Computed values

With hybrid DFT (HSE06), we obtain for C4H16Cl6N2Ti in No. 58 a computed E_gap of 3.60 eV.
Calculations on Ca2AgGa in Amm2 with DFT (r2SCAN) yield a computed E_gap of 0.00 eV.
With hybrid DFT (HSE06), we obtain for orthorhombic BaH2 a computed E_gap of 3.84 eV.
With r²SCAN+rVV10, we obtain for C16H19CrS2 in No. 2 a computed E_gap of 2.19 eV.